Simulation summary

We ran r²SCAN on Re2Ag6O8TeS [P2_1, No. 4] and found that its density is 6.28 g/cm³, its energy above competing phases is 83 meV/atom and its cohesive energy is 4.24 eV/atom. We ran r²SCAN on Ti5Nb4Pt6B18 [P-6m2] and found that its shear modulus is 144 GPa and its Young's modulus is 364 GPa. When Ti2GeO6 [P-1] is calculated with r²SCAN, the volume is 13.4 Å³/atom. When WRaS4 [I4_1/acd, No. 142] is calculated with DD-RSH-CAM with spin-orbit coupling, the calculated excess of the least direct gap over the band gap by DD-RSH-CAM is 0.02 eV. We ran HSE on SnCaTe2 [I4_1/amd, No. 141] and found that its calculated least direct gap is 1.14 eV and its calculated band gap with spin-orbit coupling is 0.94 eV. We ran r²SCAN on Ba2(SO4)2·H2O [P1, No. 1] and found that its formation energy is -2.12 eV/atom. We ran r²SCAN+rVV10 on K2ZnN4 [P4/mmm, No. 123] and found that its density is 2.43 g/cm³, its energy above competing phases is 157 meV/atom and its cohesive energy is 3.32 eV/atom. We ran r²SCAN+rVV10 on the (310) surface of PbSr3Se4 [Pm-3m, No. 221] and found that its surface energy is 0.63 J/m2. We ran r²SCAN on the (110) surface of L21 AlVFe2 (non-spin-polarized) and found that its surface energy is 3.30 J/m2. When Be7CdGe7SiN16 [P1, No. 1] is calculated with r²SCANh, the formation energy is -0.72 eV/atom. When the (110) surface of inverse Heusler Fe2CoSi [F-43m] is calculated with r²SCAN, the surface energy is 2.31 J/m2. When a neutral N vacancy in Ba2Mg2Zn2B3As4N3 [P-1] (N-rich) is calculated with r²SCAN, the formation energy is 7.72 eV. When V5N6 [P6_3/mcm, No. 193] is calculated with r²SCAN, the volume is 8.9 Å³/atom. We ran r²SCAN+U on a hydrogen interstitial in MoTaSr2O6 [I4/m, No. 87] and found that its binding energy of one added H atom is -1.83 eV, its volume that one added H atom takes up is 1.2 Å³ and its change of the cell's net moment with one H atom added is 1 μB. When In2La3CsSe6 [P-1, No. 2] is calculated with r²SCAN, the bulk modulus is 17 GPa. When Zn3Li4S5 [P-4m2, No. 115] is calculated with r²SCAN, the formation energy is -1.22 eV/atom. When BeZnCd2S4 [I-4, No. 82] is calculated with r²SCAN+rVV10, the calculated least direct gap is 2.48 eV. When AlTi35Hf11Si [Pm, No. 6] is calculated with r²SCAN, the formation energy is -0.01 eV/atom. We ran r²SCAN on Hf13Li5N16 [P2/m, No. 10] and found that its shear modulus is 165 GPa and its Young's modulus is 392 GPa. We ran r²SCAN on AlHfTa5O16 [P2] and found that its formation energy is -3.15 eV/atom. We ran r²SCAN on Pr3SbSe3 [R3c, No. 161] and found that its shear modulus is 35 GPa and its Young's modulus is 89 GPa. When Ba4GeP4 [P-43n, No. 218] is calculated with r²SCAN, the bulk modulus is 43 GPa. We ran r²SCAN on the (01-12) surface of TaGaPb2O6 [R3, No. 146] and found that its surface energy is 0.94 J/m2. We ran r²SCAN on MnMoP [P-62m, No. 189] and found that its net magnetic moment is 0.00 μB/atom. When Al2SiO [R-3m, No. 166] is calculated with r²SCAN, the net magnetic moment is 0.00 μB/atom. We ran r²SCAN+rVV10 on Zn7Hg7CuGdSe8S8 [Cm, No. 8] and found that its bulk modulus is 62 GPa. When BeAc2O4 [P2_1/c, No. 14] is calculated with r²SCAN, the shear modulus is 56 GPa and the Young's modulus is 145 GPa. We ran r²SCAN on Y3NaC2 [P6_3/mmc, No. 194] and found that its shear modulus is 16 GPa and its Young's modulus is 42 GPa. We ran r²SCAN on AuCuTbAs2 [P3m1, No. 156] (remark: 4f moments left out) and found that its net magnetic moment is 0.00 μB/atom. We ran r²SCAN on Sn3Ta2Ti4C4 [R3m, No. 160] and found that its formation energy is -0.71 eV/atom. When In2SeS2 [R3m, No. 160] is calculated with r²SCAN+rVV10, the bulk modulus is 37 GPa. We ran GGA-PBEsol on the (011) surface of ordered PtGe0.5Si0.5 [P2_1/m, No. 11] and found that its work function is 4.79 eV.